Compound, Symmetry, Case, Theory, ΔEf [eV]
monoclinic Al4Cu3Pt2, "P2/m, no. 10", "neutral missing Pt atom (v_{Pt}) (site 2 of 2), supercell size: 36 atoms, reference: pure elements", DFT (PBEsol), 2.09
orthorhombic AsPd14Zn, "Amm2, no. 38", "neutral Zn-on-Pd antisite (Zn_{Pd}) (site 2 of 7), supercell size: 32 atoms, reference: pure elements", DFT (PBEsol), -1.39